Calculated properties

gaseous B(CO), name: carbonylboron by G0W0@ωB97X-D3(BJ)//ωB97X-D3(BJ) (remark: not checked against measurements) => electron binding energy of occupied level 1, numbered downward from the highest with degenerate levels taken together 9.9 eV, electron binding energy of occupied level 2, numbered downward from the highest with degenerate levels taken together 12.4 eV, electron binding energy of occupied level 3, numbered downward from the highest with degenerate levels taken together 15.2 eV, electron binding energy of occupied level 4, numbered downward from the highest with degenerate levels taken together 16.4 eV, electron binding energy of occupied level 5, numbered downward from the highest with degenerate levels taken together 17.3 eV, electron binding energy of occupied level 6, numbered downward from the highest with degenerate levels taken together 18.1 eV
gaseous HfCl4(OMe2), name: tetrachloro(dimethyl ether)hafnium by G0W0@ωB97X-D3(BJ)//ωB97X-D3(BJ) (remark: not checked against measurements) => electron binding energy of occupied level 1, numbered downward from the highest with degenerate levels taken together 11.2 eV, electron binding energy of occupied level 2, numbered downward from the highest with degenerate levels taken together 11.7 eV, electron binding energy of occupied level 3, numbered downward from the highest with degenerate levels taken together 11.8 eV, electron binding energy of occupied level 4, numbered downward from the highest with degenerate levels taken together 12.2 eV, electron binding energy of occupied level 5, numbered downward from the highest with degenerate levels taken together 12.3 eV, electron binding energy of occupied level 6, numbered downward from the highest with degenerate levels taken together 12.5 eV
gaseous HfCpBr, name: bromo(cyclopentadienyl)hafnium by G0W0@ωB97X-D3(BJ)//ωB97X-D3(BJ) (remark: not checked against measurements; a ground state's spin is unsure; spin-contaminated) => electron binding energy of occupied level 1, numbered downward from the highest with degenerate levels taken together 6.5 eV, electron binding energy of occupied level 2, numbered downward from the highest with degenerate levels taken together 9.6 eV, electron binding energy of occupied level 3, numbered downward from the highest with degenerate levels taken together 10.5 eV, electron binding energy of occupied level 4, numbered downward from the highest with degenerate levels taken together 11.2 eV, electron binding energy of occupied level 5, numbered downward from the highest with degenerate levels taken together 13.7 eV, electron binding energy of occupied level 6, numbered downward from the highest with degenerate levels taken together 14.1 eV
gaseous NiCp, name: (cyclopentadienyl)nickel by G0W0@ωB97X-D3(BJ)//ωB97X-D3(BJ) (remark: not checked against measurements) => electron binding energy of occupied level 1, numbered downward from the highest with degenerate levels taken together 6.7 eV, electron binding energy of occupied level 2, numbered downward from the highest with degenerate levels taken together 7.2 eV, electron binding energy of occupied level 3, numbered downward from the highest with degenerate levels taken together 7.6 eV, electron binding energy of occupied level 4, numbered downward from the highest with degenerate levels taken together 7.6 eV, electron binding energy of occupied level 5, numbered downward from the highest with degenerate levels taken together 8.2 eV, electron binding energy of occupied level 6, numbered downward from the highest with degenerate levels taken together 8.4 eV
gaseous Ni(EtCp)(OH), name: (ethylcyclopentadienyl)(hydroxo)nickel by G0W0@ωB97X-D3(BJ)//ωB97X-D3(BJ) (remark: not checked against measurements) => electron binding energy of occupied level 1, numbered downward from the highest with degenerate levels taken together 8.1 eV, electron binding energy of occupied level 2, numbered downward from the highest with degenerate levels taken together 8.3 eV, electron binding energy of occupied level 3, numbered downward from the highest with degenerate levels taken together 9.1 eV, electron binding energy of occupied level 4, numbered downward from the highest with degenerate levels taken together 9.3 eV, electron binding energy of occupied level 5, numbered downward from the highest with degenerate levels taken together 9.7 eV, electron binding energy of occupied level 6, numbered downward from the highest with degenerate levels taken together 9.9 eV
gaseous In(MeCp)Me2, name: dimethyl(methylcyclopentadienyl)indium by G0W0@ωB97X-D3(BJ)//ωB97X-D3(BJ) => electron binding energy of occupied level 1, numbered downward from the highest with degenerate levels taken together 7.8 eV
gaseous GeF4(SMe2), name: (dimethyl sulfide)tetrafluorogermanium by G0W0@ωB97X-D3(BJ)//ωB97X-D3(BJ) => electron binding energy of occupied level 1, numbered downward from the highest with degenerate levels taken together 10.9 eV, electron binding energy of occupied level 2, numbered downward from the highest with degenerate levels taken together 12.8 eV, electron binding energy of occupied level 3, numbered downward from the highest with degenerate levels taken together 14.2 eV, electron binding energy of occupied level 4, numbered downward from the highest with degenerate levels taken together 14.2 eV, electron binding energy of occupied level 5, numbered downward from the highest with degenerate levels taken together 14.8 eV, electron binding energy of occupied level 6, numbered downward from the highest with degenerate levels taken together 15.2 eV
gaseous NbF3, name: niobium trifluoride by G0W0@ωB97X-D3(BJ)//ωB97X-D3(BJ) (remark: not checked against measurements; a ground state's spin is unsure) => electron binding energy of occupied level 1, numbered downward from the highest with degenerate levels taken together 8.6 eV, electron binding energy of occupied level 2, numbered downward from the highest with degenerate levels taken together 9.1 eV, electron binding energy of occupied level 3, numbered downward from the highest with degenerate levels taken together 14.8 eV, electron binding energy of occupied level 4, numbered downward from the highest with degenerate levels taken together 15.2 eV, electron binding energy of occupied level 5, numbered downward from the highest with degenerate levels taken together 15.3 eV, electron binding energy of occupied level 6, numbered downward from the highest with degenerate levels taken together 15.6 eV
gaseous TeH(NCO), name: hydrido(isocyanato)tellurium by G0W0@ωB97X-D3(BJ)//ωB97X-D3(BJ) => electron binding energy of occupied level 1, numbered downward from the highest with degenerate levels taken together 8.7 eV
gaseous MoO2Cl2, name: dichlorodioxomolybdenum by G0W0@ωB97X-D3(BJ)//ωB97X-D3(BJ) (remark: not checked against measurements) => electron binding energy of occupied level 1, numbered downward from the highest with degenerate levels taken together 12.3 eV, electron binding energy of occupied level 2, numbered downward from the highest with degenerate levels taken together 12.4 eV, electron binding energy of occupied level 3, numbered downward from the highest with degenerate levels taken together 12.8 eV, electron binding energy of occupied level 4, numbered downward from the highest with degenerate levels taken together 13.3 eV, electron binding energy of occupied level 5, numbered downward from the highest with degenerate levels taken together 14.0 eV, electron binding energy of occupied level 6, numbered downward from the highest with degenerate levels taken together 14.7 eV
gaseous GaMe2Br, name: bromodimethylgallium by G0W0@ωB97X-D3(BJ)//ωB97X-D3(BJ) => electron binding energy of occupied level 1, numbered downward from the highest with degenerate levels taken together 9.9 eV
gaseous GeH3(iBu), name: isobutylgermane by G0W0@ωB97X-D3(BJ)//ωB97X-D3(BJ) => electron binding energy of occupied level 1, numbered downward from the highest with degenerate levels taken together 10.6 eV, electron binding energy of occupied level 2, numbered downward from the highest with degenerate levels taken together 11.7 eV, electron binding energy of occupied level 3, numbered downward from the highest with degenerate levels taken together 12.0 eV, electron binding energy of occupied level 4, numbered downward from the highest with degenerate levels taken together 12.3 eV, electron binding energy of occupied level 5, numbered downward from the highest with degenerate levels taken together 12.7 eV, electron binding energy of occupied level 6, numbered downward from the highest with degenerate levels taken together 13.8 eV